Computed values

| Formula | Case | Method | Remark | Bader effective charge of tungsten in the ground state [e] | Bader charge on W in the core-hole state, including the charge of the hole [e] |
|---|---|---|---|---|---|
| pristine W(110) | surface W atom (bonded to H and 10 W, and to Ta of the adsorbate; 0.1 Å above the adsorbate-free surface's top heavy atom) beside intact adsorbed Ta(NMe2)5, areal coverage of 0.88 per square nanometer | r²SCAN on r²SCAN+rVV10 geometries | partly dissociated, with a bond stretched by over 18%; at best metastable, as a reacted form is lower | 0.00 | -0.59 |